PBEsol run on AlGaAs2 (P4/mmm) finished: volume = 18 Å3/atom
PBE run on BiSbSeTe₂ (Pm, No. 6) finished: volume = 34 Å3/atom